DFT results

1. wurtzite-stannite Ag2ZnGeS4: r2SCAN+rVV10 mass per unit volume 4.74 g/cc, energy above the lowest-energy combination of other phases 13 meV/atom, cohesive energy per atom 3.51 eV per atom [experiment: Ag2ZnGeS4 (tetragonal): density = 4.6799 g/cm³ (calculated from X-ray cell)]
2. monoclinic LaCCl [C2/m]: r2SCAN+D4 mass per unit volume 4.41 g/cc, energy above the lowest-energy combination of other phases 27 meV/atom, DOS at E_F 0.35 per eV per atom